DFT results

crystal  theory  remark  E_diss at 0 K [eV]
gas-phase cleavage of In(SH)2⁺ into In(SH) and SH with charge retention on SH  ωB97M-V//ωB97X-D3(BJ)  not checked against measurements  4.65